The neutral point defect V_S in Bi2(SO4)3 (bismuth sulphate) in C2/c (8f position, fractional coordinates 0.19, 0.41, 0.69, sulfur-rich environment) was studied in r2SCAN, where its formation energy before relaxation equals 14.53 eV and its total moment difference (final − initial) equals 2 μB.

Within r2SCAN, the neutral point defect V_Zr in antipolar orthorhombic zirconium oxide (Zr-rich) is found to have a formation energy before relaxation of 18.66 eV and a total moment difference (final − initial) of 2 μB.

Within r2SCAN, the neutral point defect V_Ru in Ca2RuIrO6 in C2/m (Ru-rich) is found to have a formation energy before relaxation of 5.94 eV and a total moment difference (final − initial) of 6 μB.

The neutral point defect V_Ge in Fe4Ge in I4/m (Ge-rich) was studied in r2SCAN (remark: ends as Fe on Ge's site beside a vacancy of Fe), where its formation energy before relaxation equals 2.61 eV and its total moment difference (final − initial) equals 1.3 μB.

A neutral Ta vacancy in TiTa3C4 in Pm-3m (Ta-rich) was studied in r2SCAN, where its formation energy before relaxation equals 5.64 eV and its total moment difference (final − initial) equals 0.0 μB.

Within r2SCAN, a neutral S vacancy in PtS in P42/m (S-rich) is found to have a formation energy before relaxation of 4.24 eV and a total moment difference (final − initial) of 0.0 μB.

The neutral point defect v_V in YVB4 in Pbam (V-rich) was studied in r2SCAN, where its formation energy before relaxation equals 4.62 eV and its total moment difference (final − initial) equals 0.0 μB.

Within r2SCAN, the neutral point defect V_O in Ba3In2O6 in I4/mmm (at (0, 0.5, 0.08), Wyckoff 8g, in the O-rich regime) is found to have a formation energy before relaxation of 4.02 eV and a total moment difference (final − initial) of 0.0 μB.